Computed values

With r2SCAN meta-GGA, we obtain for PdSb2Ti5 (I4/mcm) a lattice constant a of 10.45 Å, a lattice constant c of 5.204 Å, a density of 6.883 g/cm³, a mean distance to the nearest neighbour of 2.705 Å and a shortest distance between two atoms of 2.602 Å.

With HSE06 hybrid DFT, we obtain for a substitutional manganese impurity at the rhodium site in Ir2MoRh (Cmcm) (1/8 substitution) a substitution energy of 1.83 eV.

Calculations on a neutral silicon-site vacancy in C2SiTi (P-4m2) (32-site supercell) with DFT (PBEsol) (remark: doubtful: the moment doesn't fit the electron count, so bands are partly filled on this k-mesh) yield a net spin moment of the cell of 0.863 μB and a largest spin moment on one atom of 0.085 μB.

With HSE06 hybrid DFT, we obtain for a neutral H interstitial in VNbO4 (Pmma) (24-atom cell, from the pure elements) (remark: doubtful: it includes the strain energy of another functional's geometry) a formation energy of 1.32 eV.

With DFT (PBEsol), we obtain for a substitutional tin impurity at the indium site (site 2 of 6) in As2In6NP3 (Pm) (1/12 substitution) a substitution energy of 0.22 eV.

Calculations on a substitutional fluorine impurity at the nitrogen site in BN2Zr4 (Cmcm) (1/12 substitution) with DFT-LDA (remark: doubtful: it includes the strain energy of another functional's geometry) yield a substitution energy of 0.58 eV.

With DFT (PBEsol), we obtain for a substitutional bismuth impurity at the cadmium site (next to 3 S and 1 Se) in Cd3MgS3Se (P1) (1/12 substitution) a substitution energy of 2.12 eV.

With EAM (force field), we obtain for the (10-10) surface of TaPd3 (P63/mmc) (14.2 Å film) a surface energy of 1.26 J/m2.

Calculations on H6KRhSr(110) (F-43m) (5.4 Å thick film) with HSE06 hybrid DFT yield a theoretical smallest direct gap of 4.694 eV.

With DFT-LDA, we obtain for a neutral sulfur-on-arsenic antisite defect in AsNpS (P4/nmm) (24-site supercell) a density of states within about 0.4 eV of the Fermi level of 1.804 states/eV per atom, a spin polarisation near the Fermi level of 86.14 % and a largest spin moment on one atom of 3.219 μB.

Calculations on MgHfZrAg (P4mm) with HSE06 hybrid DFT yield a theoretical band gap of 0.00 eV.

With rev-vdW-DF2, we obtain for a 2D sheet of Mo2ReS8W (Cm) (1-layer) a density of states within about 0.2 eV of the Fermi level of 0.577 states/eV per atom.